Simulation summary

## C18H10Cl2O2Se2 in P2_1/c
mTASK results
hole mass (harmonic mean over directions): 2.730 m_e

## HfZrTi2O8 in Pm
DFT-PBEsol results
hole mass (harmonic mean over directions): 1.886 m_e